AgIrMoW in Pmm2 was studied in PBE, where its DOS within ~0.2 eV of EF equals 0.709 states/eV per atom and its mean carrier speed at the Fermi energy equals 3.840 10⁵ m/s.

Within PBEsol+SOC, MoSi2Zr in R-3m is found to have a DOS within ~0.2 eV of EF of 0.637 states/eV per atom and a mean carrier speed at the Fermi energy of 3.462 10⁵ m/s.

Within PBE, Hf2N4NbTi in I-4m2 is found to have a DOS within ~0.2 eV of EF of 0.412 states/eV per atom.

rock-salt ScSe (+0.75% uniaxial strain along [110]) was studied in PBEsol, where its DOS within ~0.2 eV of EF equals 0.591 states/eV per atom, its mean carrier speed at the Fermi energy equals 6.652 10⁵ m/s, its directionally averaged bare plasma frequency equals 6.077 eV, its direction-averaged ρλ equals 9.423 10⁻¹⁶ Ω m², its strain energy equals 0.297 meV atom⁻¹ and its uniaxial tensile stress (negative in compression) equals 0.626 GPa.

β-AlLi (-1.5% uniaxial strain along [111]) was studied in r²SCAN, where its DOS within ~0.2 eV of EF equals 0.133 states/eV per atom, its directionally averaged bare plasma frequency equals 2.591 eV, its bare c-axis plasma frequency ωp,c equals 2.318 eV, its direction-averaged ρλ equals 43.95 10⁻¹⁶ Ω m², its ρ0λ within the basal plane equals 38.66 10⁻¹⁶ Ω m² and its bulk resistivity × MFP, c direction equals 60.49 10⁻¹⁶ Ω m².

Li3Cu in Pm-3m was studied in PBE, where its DOS within ~0.2 eV of EF equals 0.375 states/eV per atom, its arithmetic mean of the Voigt and Reuss shear moduli equals 11.87 GPa, its Young's modulus E in the Hill approximation equals 31.02 GPa, its elastic constant C11 equals 34.11 GPa, its elastic constant C12 equals 22.99 GPa and its elastic constant C44 equals 19.61 GPa.

Within rSCAN, AlLi2Rh in F-43m is found to have a DOS within ~0.2 eV of EF of 0.316 states/eV per atom and a mean carrier speed at the Fermi energy of 8.156 10⁵ m/s.

bcc K (+1% uniaxial strain along [110]) was studied in LDA, where its DOS within ~0.2 eV of EF equals 0.663 states/eV per atom, its mean carrier speed at the Fermi energy equals 8.676 10⁵ m/s, its directionally averaged bare plasma frequency equals 4.698 eV, its direction-averaged ρλ equals 19.18 10⁻¹⁶ Ω m², its strain energy equals 0.079 meV atom⁻¹ and its uniaxial tensile stress (negative in compression) equals 0.062 GPa. Measurements on unstrained K (Im-3m) find a plasma energy of 3.94 eV (from optical plasma edge, core polarisation neglected).

AuGeLa in P63mc was studied in r2SCAN+SOC (remark: doubtful), where its DOS within ~0.2 eV of EF equals 0.195 states/eV per atom.

Al2BSb3 in P3m1 was studied in LDA, where its DOS within ~0.2 eV of EF equals 0.036 states/eV per atom.

Within r²SCAN, NbW3 in Pm-3m (on the lattice of NbIr3) is found to have a DOS within ~0.2 eV of EF of 1.216 states/eV per atom, a mean carrier speed at the Fermi energy of 4.035 10⁵ m/s, an elastic constant C12 of 635.3 GPa, an elastic constant C44 of -301.3 GPa, a directionally averaged bare plasma frequency of 8.060 eV and a direction-averaged ρλ of 4.264 10⁻¹⁶ Ω m².

Al5TaTiW in P4/mmm was studied in r2SCAN+SOC, where its DOS within ~0.2 eV of EF equals 0.435 states/eV per atom.

Within LDA (VWN), C11b PdTi2 (+1.5% biaxial strain in the (001) plane, other dimensions held) is found to have a DOS within ~0.2 eV of EF of 0.646 states/eV per atom and a mean carrier speed at the Fermi energy of 4.092 10⁵ m/s.

Al6TiW in P4/mmm was studied in PBE, where its DOS within ~0.2 eV of EF equals 0.331 states/eV per atom.

Within LDA (VWN), CrB-type BNi (at 9 GPa) is found to have a DOS within ~0.2 eV of EF of 0.270 states/eV per atom and a mean carrier speed at the Fermi energy of 4.941 10⁵ m/s.

Within r²SCAN, AgCuGa in P3m1 is found to have a DOS within ~0.2 eV of EF of 0.293 states/eV per atom, a mean carrier speed at the Fermi energy of 10.27 10⁵ m/s, an arithmetic mean of the Voigt and Reuss shear moduli of 25.21 GPa, a Young's modulus E in the Hill approximation of 70.05 GPa, an elastic constant C11 of 140.0 GPa and an elastic constant C12 of 98.67 GPa.

C2NbSi in P-4m2 was studied in PBE, where its DOS within ~0.2 eV of EF equals 0.654 states/eV per atom and its mean carrier speed at the Fermi energy equals 3.452 10⁵ m/s.

NbAlN2 in P3m1 was studied in LDA, where its DOS within ~0.2 eV of EF equals 0.448 states/eV per atom and its mean carrier speed at the Fermi energy equals 3.026 10⁵ m/s.

Within PBE, CaF2-type Ga2Pt is found to have a DOS within ~0.2 eV of EF of 0.377 states/eV per atom and a mean carrier speed at the Fermi energy of 10.65 10⁵ m/s.

Within AM05, Pd (at 8 GPa) is found to have a DOS within ~0.2 eV of EF of 2.057 states/eV per atom, a mean carrier speed at the Fermi energy of 3.094 10⁵ m/s, a directionally averaged bare plasma frequency of 7.738 eV and a direction-averaged ρλ of 3.937 10⁻¹⁶ Ω m². When Pd (Fm-3m) at ambient pressure is measured, the plasma energy is 6.5 eV (crystalline, Drude fit).

Within PBEsol, alpha-MoB2 in P6/mmm is found to have a DOS within ~0.2 eV of EF of 0.485 states/eV per atom, a mean carrier speed at the Fermi energy of 6.501 10⁵ m/s, an arithmetic mean of the Voigt and Reuss shear moduli of 176.3 GPa, a Young's modulus E in the Hill approximation of 446.9 GPa, an elastic constant C11 of 620.0 GPa and an elastic constant C12 of 144.3 GPa. Measurements on MoB2 (phase not stated) find a Young's modulus of 569 GPa.

Within LDA, Sc3AgN in Pm-3m (on the lattice of Sc3InN) is found to have a DOS within ~0.2 eV of EF of 1.436 states/eV per atom.

C2HfNb in P4/mmm was studied in revPBE, where its DOS within ~0.2 eV of EF equals 0.305 states/eV per atom and its mean carrier speed at the Fermi energy equals 6.935 10⁵ m/s.

Within PBEsol, AlB2-type B2Sc in P6/mmm (+1.5% shear strain between [11-20] and [0001]) is found to have a DOS within ~0.2 eV of EF of 0.307 states/eV per atom, a mean carrier speed at the Fermi energy of 6.067 10⁵ m/s, a directionally averaged bare plasma frequency of 5.659 eV, a direction-averaged ρλ of 9.736 10⁻¹⁶ Ω m², a strain energy of 1.332 meV atom⁻¹ and a τ_shear of 2.921 GPa.

Within PBEsol, HfTa2C3 in I4/mmm is found to have a DOS within ~0.2 eV of EF of 0.286 states/eV per atom, an arithmetic mean of the Voigt and Reuss shear moduli of 223.7 GPa, a Young's modulus E in the Hill approximation of 542.6 GPa, an elastic constant C11 of 590.3 GPa, an elastic constant C12 of 232.6 GPa and an elastic constant C13 of 118.8 GPa.

TaNbP2 in P4/mmm was studied in vdW-DF-cx, where its DOS within ~0.2 eV of EF equals 0.699 states/eV per atom.

Cu2MoTi in P-6m2 (on the lattice of TiTaCu2) was studied in WC, where its DOS within ~0.2 eV of EF equals 1.089 states/eV per atom.

Re2Ta in P-3m1 was studied in AM05, where its DOS within ~0.2 eV of EF equals 0.758 states/eV per atom, its mean carrier speed at the Fermi energy equals 6.250 10⁵ m/s, its directionally averaged bare plasma frequency equals 8.186 eV, its basal-plane Drude plasma energy ħω_p equals 8.414 eV, its bare c-axis plasma frequency ωp,c equals 7.711 eV and its direction-averaged ρλ equals 5.754 10⁻¹⁶ Ω m².

CaPb3 in Pm-3m was studied in r2SCAN+D3(BJ) (remark: doubtful), where its DOS within ~0.2 eV of EF equals 0.342 states/eV per atom and its mean carrier speed at the Fermi energy equals 5.692 10⁵ m/s.

NbTi3N4 in P4/mmm was studied in PBE+SOC, where its DOS within ~0.2 eV of EF equals 0.411 states/eV per atom.

Nb (at 8 GPa) was studied in r²SCAN, where its DOS within ~0.2 eV of EF equals 1.418 states/eV per atom and its mean carrier speed at the Fermi energy equals 6.002 10⁵ m/s.

Within PBEsol, fluorite-type CoSi2 in Fm-3m (-1% uniaxial strain along [110]) is found to have a DOS within ~0.2 eV of EF of 0.338 states/eV per atom, a mean carrier speed at the Fermi energy of 7.518 10⁵ m/s, a directionally averaged bare plasma frequency of 6.505 eV, a direction-averaged ρλ of 9.112 10⁻¹⁶ Ω m², a strain energy of 0.816 meV atom⁻¹ and a uniaxial tensile stress (negative in compression) of -2.024 GPa. In experiments on unstrained CoSi2 (Fm-3m), the plasma energy is 5.8 eV (optical).